First-principles data

compound & symmetry & functional & result \\
\hline
Al$_6$RhMg$_2$ & P$\bar{3}$m1, trigonal & r2SCAN meta-GGA & reflection dip wavelength λ$_{dip}$ 570 nm; reflectivity at the dip 62 % \\
Co$_2$GeO$_3$ & P$\bar{1}$, triclinic & HSE06 hybrid DFT & calculated smallest direct band-gap energy E$_g$,dir 2.69 eV \\
CuN4O10 & P21/m & r²SCAN+U+rVV10 & average Bader volume of Cu 9.6 Å3; average Bader volume of N 6.7 Å3; average Bader volume of O 13.5 Å3 \\
Mo$_2$CoCsO$_8$ & C2/m, monoclinic & r²SCAN+U shifted to the HSE06 gap & index of refraction at 589 nm for light polarized 14° from the c-axis 1.98; refractive index at 589 nm for light polarized at 23° to a 2.00; refractive index at 589 nm in a direction 12° from the b axis 2.00 \\
C$_{16}$H$_{11}$BrCl$_2$O$_2$ & P$\bar{1}$, triclinic & r²SCAN+rVV10 & calculated band gap E$_g$ 2.2 eV \\
Au$_2$Pt$_4$Pd & Cmmm, orthorhombic & r2SCAN meta-GGA & reflectivity (450 nm) 65 %; reflectivity (550 nm) 69 %; reflectivity (633 nm) 73 %; reflectivity (650 nm) 73 % \\
EuAu5 & P6/mmm & r2SCAN meta-GGA & volume-normalized absorption cross section of a small nanosphere in water (400–700 nm) 27 μm²/μm³; volume-normalized absorption cross section of a small nanosphere in water (700–1350 nm) 5.7 μm²/μm³ \\
In3Ga2Bi2 & C2/m & r²SCAN+rVV10 & interband contribution to ε$_2$ at 3 eV 11; interband contribution to ε$_2$ at 5 eV 3.3 \\
Ga$_2$Co$_3$Mg & P4/mmm, tetragonal & r2SCAN meta-GGA & logarithmic derivative of the magnetic moment with respect to volume 3.41; bulk modulus (K) 109 GPa \\
BaAsS2 & P21/c & r²SCAN+rVV10 & electric field gradient V$_{zz}$ at Ba 6.99 ×10²¹ V/m²; (V$_{xx}$ − V$_{yy}$)/V$_{zz}$ at the Ba site 0.68; Ba quadrupolar coupling constant C$_Q$ (absolute value) 39.9 MHz; Ba NQR frequency ν$_{NQR}$ (highest line) 21.4 MHz; electric field gradient V$_{zz}$ at As -16.3 ×10²¹ V/m²; (V$_{xx}$ − V$_{yy}$)/V$_{zz}$ at the As site 0.61 \\
Sr2IrAgAl4 & Amm2 & r2SCAN meta-GGA & shear modulus G 34.4 GPa; Young's modulus E 85.3 GPa; Poisson's ratio 0.24; ρ$_{calc}$ 5.28 g/cm³; bulk modulus (K) 52.7 GPa; universal elastic anisotropy index 0.81 \\
Ga$_3$V$_2$Ti$_4$ & C2/m, monoclinic & r2SCAN meta-GGA & calculated band gap E$_g$ 0.0 eV \\